Simulation summary

r2SCAN gives the Sr-Ag-Au-Al compound SrAgAu2Al2 (P-3m1, no. 164) a nearest-neighbour Au–Al distance of 2.57 Å, a nearest-neighbour Ag–Al distance of 2.82 Å and a nearest-neighbour Sr–Au distance of 3.38 Å. r2SCAN+U predicts that the lanthanum nickel oxide LaNi2O4 (C2/c, no. 15) has an energy above hull (E_hull) of 148 meV atom⁻¹ and a mass density of 6.33 g/cm^3. HSE06 predicts that RbBi3O4I2 (Amm2, no. 38) has a theoretical minimum direct energy gap of 3.03 eV, a bandgap calculated with spin–orbit coupling (SOC) of 2.01 eV and a theoretical E_g^dir (with SOC) of 2.24 eV. r2SCAN gives the tungsten nickel phosphide WNiP8 (P-31c, no. 163) a ⟨q_Bader⟩(W) of 1.10 e, a ⟨q_Bader⟩(Ni) of 0.22 e and a ⟨q_Bader⟩(P) of -0.17 e. r2SCAN predicts that the Sr-Ag-Au-Zn compound Sr2AgAu6Zn (C2/m, no. 12) has a DOS(E_F) of 0.35 per eV per atom. r2SCAN+U+rVV10 gives C20H28MnNa2O26 (C2/m, no. 12) a magnitude of C_Q(Mn) of 11.3 MHz and a highest Mn NQR frequency of 3.20 MHz. r2SCAN+rVV10 gives the copper titanium telluride CuTi2Te4 (Fd-3m, no. 227) a DOS(E_F) of 0.50 per eV per atom. r2SCAN gives the Sr-Pt-Cu-Al compound SrPt2CuAl (I-4m2, no. 119) an E_form of -0.75 eV/atom. r2SCAN+rVV10 gives the potassium lanthanum dysprosium telluride K3La2DyTe6 (C2/m, no. 12) a V_zz at the La nucleus of 1.83 ×10²¹ V/m², a (V_xx − V_yy)/V_zz at the La site of 0.01, a magnitude of C_Q(La) of 9.12 MHz and a highest La NQR frequency of 1.95 MHz. r2SCAN predicts that the Nb-V-Rh compound Nb2V3Rh (P6_3/mmc, no. 194) has a ⟨q_Bader⟩(Nb) of 0.69 e, a ⟨q_Bader⟩(V) of 0.20 e and a ⟨q_Bader⟩(Rh) of -1.97 e. r2SCAN gives the Cs-Ag-Au compound Cs2AgAu (Amm2, no. 38) an average Bader volume of Cs of 43.2 Å³, an average Bader volume of Ag of 38.9 Å³ and an average Bader volume of Au of 42.4 Å³. r2SCAN gives the magnesium nickel arsenide Mg2NiAs2 (P6_3/mmc, no. 194) a number of electrons in occupied 3d states per Ni atom of 8.9, an occupied Ni 3d band centre relative to E_F of -2.10 eV, a number of electrons in occupied 4s states per As atom of 1.8, an occupied As 4s band centre relative to E_F of -11.40 eV, a number of electrons in occupied 4p states per As atom of 4.5 and an occupied As 4p band centre relative to E_F of -3.41 eV. r2SCAN gives AgRhIO6 (P-31c, no. 163) a magnetic moment at the Ag site of 0.21 μ_B, a magnetic moment at the Rh site of 0.32 μ_B and a magnetic moment at the O site of 0.06 μ_B. r2SCAN+U gives the rubidium cobalt actinium fluoride Rb2Co3AcF12 (R-3, no. 148) a number of electrons in occupied 4p states per Rb atom of 6.0, an occupied Rb 4p band centre relative to E_F of -9.07 eV, a number of electrons in occupied 3d states per Co atom of 6.9, an occupied Co 3d band centre relative to E_F of -3.59 eV, a number of electrons in occupied 6d states per Ac atom of 0.8 and an occupied Ac 6d band centre relative to E_F of -4.36 eV. r2SCAN+U+rVV10 predicts that Ag4MnCl6F (F-43m, no. 216) has an average Bader volume of Ag of 22.4 Å³, an average Bader volume of Mn of 10.3 Å³, an average Bader volume of Cl of 28.7 Å³ and an average Bader volume of F of 13.7 Å³. r2SCAN predicts that the lithium cerium neptunium sulfide Li3Ce3NpS8 (R-3m, no. 166) has an energy above hull (E_hull) of 52 meV atom⁻¹, an energy of cohesion of 4.99 eV/atom and a mass density of 4.33 g/cm^3.